Calculated properties

ordered Ga₀.₅Al₀.₅Sb (R3m) / r2SCAN with the gap of HSE06, with independent particles / Im(ñ) of the film at 532 nm 0.52 / 532 nm refractive index (RI) of the film 4.76
(313) GaAl₂N₃ surface (Cm) / DFT-r2SCAN / specific surface energy 2.3 J m-2
Pb₂YSbO₆ (C2/c) / DFT-r2SCAN / rigidity modulus 58 GPa / elastic modulus 148 GPa
MgSe (F-43m), temperature: 300, grain: 20 / Boltzmann equation in PET-MAD, on a structure that the potential relaxed and DFT didn't / average lattice thermal conductivity at 300 K for a grain size of 20 nm (BTE, machine-learning potential) 5.47 W/(m·K)
CaBi₂Nb₂O₉ (Cmc2₁) / r2SCAN+rVV10 / ρ_calc 7.11 g/cm³ / decomposition energy (negative if stable) -31 meV/atom / cohesive energy per atom 5.88 eV atom⁻¹
InB₃O₆ (Ibam), temperature: 300 / DFT-r2SCAN / max. principal κL (300 K, BTE, r2SCAN) 6.32 W/(m·K) / lattice contribution to the thermal conductivity at 300 K (directional average, single isotope per element, r2SCAN + BTE) 4.34 W/(m·K) / 4-phonon to total scattering rate ratio for heat-carrying modes (phonon BTE, r2SCAN, 300 K) 10.0 % / phonon MFP at 50% of cumulative κL at 300 K from the Boltzmann transport equation with r2SCAN 5.6 nm / κL along a at 300 K (BTE, r2SCAN) 3.06 W/(m·K) / b-axis lattice thermal conductivity at 300 K from the Boltzmann transport equation with r2SCAN 3.36 W/(m·K)
GeTeS (P2₁/c) / DD-r2SCANH with spin-orbit coupling / smallest vertical gap relative to the band gap Eg, both from DD-r2SCANH 0.22 eV
Sr₄As₂O (I4/mmm) / r2SCAN+rVV10 / ρ_calc 4.52 g/cm³ / decomposition energy (negative if stable) -44 meV/atom / cohesive energy per atom 4.27 eV atom⁻¹
CdIn₂GeP₄ (I-42m) / r2SCAN+rVV10 / κL along a at 300 K (BTE, r2SCAN) 20.23 W/(m·K) / b-axis lattice thermal conductivity at 300 K from the Boltzmann transport equation with r2SCAN 20.23 W/(m·K) / κph ∥ c (300 K, BTE, r2SCAN) 19.31 W/(m·K) / phonon MFP at 50% of cumulative κL at 300 K from the Boltzmann transport equation with r2SCAN 350.1 nm / lattice contribution to the thermal conductivity at 300 K (directional average, single isotope per element, r2SCAN + BTE) 20.70 W/(m·K) / 4-phonon to total scattering rate ratio for heat-carrying modes (phonon BTE, r2SCAN, 300 K) 17.6 %
Mg5Ta3N8 (R-3m), wavelength: 633, thickness: 10 / DFT-r2SCAN / absolute reflectance anisotropy between polarizations at 633 nm 1 points
Gd5Ru2O12 (C2/m) / Boltzmann equation in r2SCAN / Wigner coherence term as a fraction of the total lattice thermal conductivity at 300 K (r2SCAN, Boltzmann transport) 3.98 % / mode-averaged phonon linewidth normalized by frequency at 300 K with the r2SCAN meta-GGA 1.3 %
AgZnInTe₃ (Cm) / r2SCAN, harmonic / maximum phonon wavenumber at the r2SCAN level 195 cm^-1 / r2SCAN frequency of the softest cell-doubling mode (imaginary shown as negative) 25 cm^-1 / r2SCAN ratio of the top to the bottom of the first phonon gap (1 if gapless) 1.05 / single-axis r.m.s. atomic displacement √⟨u²⟩ of In at T = 0 K (r2SCAN meta-GGA) 0.0438 Å / average vibrational frequency of In (r2SCAN) 114 cm^-1 / r²SCAN average force constant of indium 111 N/m